First-principles data

DFT-r2SCAN predicts that La2AgZn3Ga4 (P-4m2, no. 115) (remark: metallic, and in good metals electrons carry most of the heat) has a bulk-to-shear modulus ratio of 1.81, a compressional wave velocity of 4.41 km/s, a transverse acoustic velocity of 2.49 km/s, an average sound velocity of 2.77 km/s, a Debye temperature (Θ_D) of 304 K and an amorphous limit of the lattice thermal conductivity of 0.71 W/m·K.